compound	symmetry	theory	result
EuZr(BO3)2	R-3	DFT-r2SCAN	electron occupation of the 5d subshell per europium atom 0.7; Eu 5d-band center vs. VBM (occupied states) -7.09 eV; electron occupation of the 4f subshell per europium atom 7.0; Eu 4f-band center vs. VBM (occupied states) -0.07 eV; electron occupation of the 4d subshell per zirconium atom 1.7; Zr 4d-band center vs. VBM (occupied states) -7.83 eV
tetragonal Ni<sub>14</sub>AlGe	P4/mmm, no. 123	DFT-r2SCAN	electron occupation of the 4p subshell per germanium atom 3.1; band center ε_4p − E<sub>F</sub> of occupied Ge states -5.05 eV
hexagonal GdCo<sub>3</sub>B<sub>2</sub>	P6/mmm, no. 191	DFT-r2SCAN	electron occupation of the 5d subshell per gadolinium atom 2.3; band center ε_5d − E<sub>F</sub> of occupied Gd states -2.93 eV; electron occupation of the 4f subshell per gadolinium atom 7.1; band center ε_4f − E<sub>F</sub> of occupied Gd states -4.37 eV; electron occupation of the 3d subshell per cobalt atom 7.8; band center ε_3d − E<sub>F</sub> of occupied Co states -2.12 eV
Mn2O2Se	I4/mmm	DFT-r2SCAN	electron occupation of the 3d subshell per manganese atom 5.2; band center ε_3d − E<sub>F</sub> of occupied Mn states -3.38 eV; electron occupation of the 2p subshell per oxygen atom 5.2; band center ε_2p − E<sub>F</sub> of occupied O states -5.36 eV; electron occupation of the 4p subshell per selenium atom 4.2; band center ε_4p − E<sub>F</sub> of occupied Se states -3.18 eV
triclinic C<sub>14</sub>H<sub>11</sub>NO<sub>2</sub>S	P-1, no. 2	r2SCAN+rVV10	electron occupation of the 2p subshell per carbon atom 2.9; C 2p-band center vs. VBM (occupied states) -4.43 eV; electron occupation of the 1s subshell per hydrogen atom 0.7; H 1s-band center vs. VBM (occupied states) -5.50 eV; electron occupation of the 2p subshell per oxygen atom 4.8; O 2p-band center vs. VBM (occupied states) -3.55 eV
LaRuRhP2	I-4m2	DFT-r2SCAN	electron occupation of the 4d subshell per rhodium atom 8.2; band center ε_4d − E<sub>F</sub> of occupied Rh states -3.82 eV; electron occupation of the 3p subshell per phosphorus atom 3.4; band center ε_3p − E<sub>F</sub> of occupied P states -4.77 eV
Tl3UF7	Cm	r2SCAN+U	electron occupation of the 6s subshell per thallium atom 1.8; Tl 6s-band center vs. VBM (occupied states) -3.84 eV; electron occupation of the 6p subshell per thallium atom 0.4; Tl 6p-band center vs. VBM (occupied states) -4.79 eV; electron occupation of the 6d subshell per uranium atom 1.2; U 6d-band center vs. VBM (occupied states) -5.64 eV
MgGa4	Imma	DFT-r2SCAN	electron occupation of the 4s subshell per gallium atom 1.2; band center ε_4s − E<sub>F</sub> of occupied Ga states -5.70 eV; electron occupation of the 4p subshell per gallium atom 2.1; band center ε_4p − E<sub>F</sub> of occupied Ga states -3.87 eV
monoclinic La<sub>6</sub>C<sub>2</sub>NCl<sub>3</sub>	C2/m, no. 12	DFT-r2SCAN	electron occupation of the 5d subshell per lanthanum atom 1.9; band center ε_5d − E<sub>F</sub> of occupied La states -2.27 eV; electron occupation of the 4f subshell per lanthanum atom 0.2; band center ε_4f − E<sub>F</sub> of occupied La states -2.30 eV; electron occupation of the 2p subshell per carbon atom 3.0; band center ε_2p − E<sub>F</sub> of occupied C states -1.77 eV
La3Au2Zn2Ge4	Immm	DFT-r2SCAN	electron occupation of the 5d subshell per lanthanum atom 2.2; band center ε_5d − E<sub>F</sub> of occupied La states -2.73 eV; electron occupation of the 4f subshell per lanthanum atom 0.2; band center ε_4f − E<sub>F</sub> of occupied La states -2.03 eV; electron occupation of the 5d subshell per gold atom 9.5; band center ε_5d − E<sub>F</sub> of occupied Au states -5.49 eV
rhombohedral ZnSe	R3m, no. 160	DFT-r2SCAN	electron occupation of the 3d subshell per zinc atom 10; Zn 3d-band center vs. VBM (occupied states) -6.42 eV; electron occupation of the 4p subshell per selenium atom 5.2; Se 4p-band center vs. VBM (occupied states) -2.49 eV
orthorhombic K<sub>2</sub>NaGaSb<sub>2</sub>	Ibam, no. 72	r2SCAN+rVV10	electron occupation of the 3p subshell per potassium atom 6.0; K 3p-band center vs. VBM (occupied states) -14.76 eV; electron occupation of the 4s subshell per gallium atom 1.2; Ga 4s-band center vs. VBM (occupied states) -6.26 eV; electron occupation of the 4p subshell per gallium atom 2.0; electron occupation of the 5s subshell per antimony atom 1.6